Simulation summary

Compound  Space group  Theory  Volume per atom [Å³/atom]
Fe$_4$ZrO$_8$  C2  r2SCAN  11